Simulation summary

Within G0W0@r2SCAN, before the exciton, GaOF (Pmn21) is found to have a calculated E_g (G0W0, no excitonic correction) of 5.26 eV.

cubic lanthanum aluminum oxide (Pm-3m) was studied in G0W0@r2SCAN, before the exciton, where its calculated E_g (G0W0, no excitonic correction) equals 5.32 eV.

Within G0W0@r2SCAN, before the exciton, wurtzite carborundum is found to have a calculated E_g (G0W0, no excitonic correction) of 3.51 eV.

Within G0W0@r2SCAN, before the exciton, CdSiN2 (Pna21) is found to have a calculated E_g (G0W0, no excitonic correction) of 3.09 eV.

rhombohedral lanthanum gallium oxide was studied in G0W0@r2SCAN, before the exciton, where its calculated E_g (G0W0, no excitonic correction) equals 5.95 eV.

tritin octafluoride (P21/c) was studied in G0W0@r2SCAN, before the exciton, where its calculated E_g (G0W0, no excitonic correction) equals 6.19 eV.

YLuO3 (Pnma) was studied in G0W0@r2SCAN, before the exciton, where its calculated E_g (G0W0, no excitonic correction) equals 6.70 eV.

K2NiF4-type dibarium stannate was studied in G0W0@r2SCAN, before the exciton, where its calculated E_g (G0W0, no excitonic correction) equals 4.79 eV.

Within G0W0@r2SCAN, before the exciton, ordered AgIn0.5Ga0.5Te2 (I-4) is found to have a calculated E_g (G0W0, no excitonic correction) of 1.12 eV.

Within G0W0@r2SCAN, before the exciton, MgCa4O5 (I4) is found to have a calculated E_g (G0W0, no excitonic correction) of 6.83 eV.

Within G0W0@r2SCAN, before the exciton, In2GeTe (I-42d) is found to have a calculated E_g (G0W0, no excitonic correction) of 0.44 eV.

YSc3O6 (P21/m) was studied in G0W0@r2SCAN, before the exciton, where its calculated E_g (G0W0, no excitonic correction) equals 4.91 eV.

Within G0W0@r2SCAN, before the exciton, In3Hg2Ag3Te8 (P-4) is found to have a calculated E_g (G0W0, no excitonic correction) of 0.52 eV.

rhombohedral AlBiO3 was studied in G0W0@r2SCAN, before the exciton, where its calculated E_g (G0W0, no excitonic correction) equals 4.37 eV.

Within G0W0@r2SCAN, before the exciton, ZrLi2TeO6 (R3) is found to have a calculated E_g (G0W0, no excitonic correction) of 5.59 eV.

Within G0W0@r2SCAN, before the exciton, La2Zr2O7 (Fd-3m) is found to have a calculated E_g (G0W0, no excitonic correction) of 6.02 eV.